DFT results

rev-vdW-DF2//r2SCAN+rVV10 run on OH-terminated amorphous HfO2 (6.7 OH nm⁻²), reaction CoCp2 → Co(C5H5)* + C5H5* (CoCp2 = bis(cyclopentadienyl)cobalt), 1.19 nm² surface unit cell (remark: not checked against measurements; a structure isn't fully relaxed; its electronic state is in doubt; one patch of a glass that a learned potential made) finished: reaction energy from the separated reactants to the adsorbed products = 1.11 eV
transition-state theory on r2SCAN+rVV10 run on OH-terminated amorphous SiO2 (4.1 OH nm⁻²), reaction O-H* + Ru(EtCp)2 → O-Ru(EtCp)* + EtCpH (Ru(EtCp)2 = bis(ethylcyclopentadienyl)ruthenium) at a full inhibitor layer of benzoic acid (bound by PhCOOH + OH* → C7H5O2* + H2O; 3.4 per nm²), A = 1.45 nm², P = 10 Pa (remark: not checked against measurements; from a constrained structure, not a true saddle; one patch of a glass that a learned potential made; the slab has a lower form; with estimated vibrations) finished: log10(k/s⁻¹) from the adsorbed state at 250 °C = -56.5
r2SCAN+rVV10 run on bare TiN(100), full inhibitor layer of phenol (bound by phenol → C6H5O* + ½ H2), 1.78 nm² cell, 5.6 molecules per nm² (remark: its electronic state is in doubt) finished: electron work function = 3.52 eV
rev-vdW-DF2//r2SCAN+rVV10 run on bare Ru(0001), reaction C11H19O2* + H2 → Hthd + H* at a full inhibitor layer of 2,2,6,6-tetramethyl-3,5-heptanedione (enol) (bound by Hthd → C11H19O2* + ½ H2; 1.9 per nm²), 1.57 nm² cell (remark: r2SCAN+rVV10 missed its lab check on layers' densities and losses) finished: reaction energy from the separated reactants to the adsorbed products = -0.74 eV, ΔE_rxn (separated reactants → separated products) = 0.47 eV, net reaction energy with reactants and products at infinite separation and the surface annealed = 0.28 eV, energy required to desorb the gaseous product = 1.21 eV
rev-vdW-DF2//r2SCAN+rVV10 run on clean (111) surface of copper, inhibitor layer of isopropanol (bound by iPrOH → C3H7O* + ½ H2), 1.48 nm² surface unit cell (remark: r2SCAN+rVV10 missed its lab check on layers' densities and losses) finished: saturation coverage, until sites run out or further molecules gain over 0.5 eV less than the first = 3.4 molecules per nm²
rev-vdW-DF2//r2SCAN+rVV10 run on clean (110) surface of tungsten, HfCl4 adsorbed on a full inhibitor layer of phenol (bound by phenol → C6H5O* + ½ H2; 2.7 per nm²), 1.48 nm² surface unit cell (remark: not checked against measurements) finished: adsorption energy for molecular (undissociated) adsorption, negative if favourable = -0.65 eV
transition-state theory on HSE06-D3(BJ)//r2SCAN+rVV10 run on hydroxylated (0001) surface of hexagonal La2O3 with 10.0 OH groups per nm², reaction MoCl5 → MoCl4* + Cl* at a full inhibitor layer of aniline (bound by aniline + OH* → C6H6N* + H2O; 3.3 per nm²), less one molecule per cell,, A = 1.20 nm², P = 10 Pa (remark: not checked against measurements; a product has no bond to the surface, and might desorb; a surface atom is drawn up, over an unknown barrier; from a constrained structure, not a true saddle; other bonds change too; the slab has a lower form; the surface has many forms, and lower ones may exist; with estimated vibrations) finished: log k_b (base 10, backward reaction, s⁻¹) at 400 °C = 6.2
transition-state theory on rev-vdW-DF2//r2SCAN+rVV10 run on clean, unfunctionalized surface of amorphous Al2O3, reaction [C6H5N]H* + Ru(EtCp)2 → [C6H5N]Ru(EtCp)* + EtCpH (Ru(EtCp)2 = bis(ethylcyclopentadienyl)ruthenium) at a full inhibitor layer of aniline (bound by aniline → C6H6N* + H*; 2.7 per nm²), A = 1.11 nm², P = 10 Pa (remark: not checked against measurements; an unconfirmed saddle; one patch of a glass that a learned potential made; with estimated vibrations) finished: Arrhenius activation energy for reaction from the adsorbed state (250 °C) = 3.69 eV, log10(k/s⁻¹) from the adsorbed state at 250 °C = -21.9, log k_b (base 10, backward reaction, s⁻¹) at 250 °C = -0.1, log10 of the reaction probability at 250 °C = -29.9
rev-vdW-DF2//r2SCAN+rVV10 run on molybdenum (110) surface with an ordered (2×1) oxygen adlayer in three-fold hollows at half-monolayer coverage, reaction MoO2Cl2 → MoOCl2* + O*, 1.12 nm² surface unit cell (remark: r2SCAN+rVV10 missed its lab check on barriers; a higher saddle may lie on the way) finished: transition-state level, with the zero of energy at the separated reactants = -1.84 eV
HSE06-D3(BJ)//r2SCAN+rVV10 run on hydroxylated wurtzite ZnO(0001) (5.6 bridging OH/nm²), Mo(CO)6 adsorbed, 1.08 nm² surface unit cell (remark: not checked against measurements; the polar slab has an unscreened field) finished: adsorption energy for molecular (undissociated) adsorption, negative if favourable = -0.62 eV